First-principles data

CoRuNi2Si2 (space group Pmn21) by r²SCAN -> average distance from Ru to its 13 nearest neighbors 2.622 Å